[r2SCAN] Sr2LuSbO6 (space group #12): ΘD (elastic) = 458.2 K
[PBEsol] Ba4W2SO7 (space group #12): ΘD (elastic) = 329.0 K
[PBEsol] KRb2Ag3BiSb (space group R3m): ΘD (elastic) = 123.4 K
[HSE06] CoSnAl2 (space group #63): ΘD (elastic) = 423.9 K
[PBEsol] MgZn2Te3 (space group Imm2): ΘD (elastic) = 206.4 K
[PET-MAD-S 1.6 (machine-learned potential)] ScAuSn (space group #62): ΘD (elastic) = 199.5 K
[PBEsol] Mg2PtPd3 (space group #65): ΘD (elastic) = 308.6 K
[PET-MAD-S 1.6 (machine-learned potential)] CsRbAgBi (space group #40): ΘD (elastic) = 102.6 K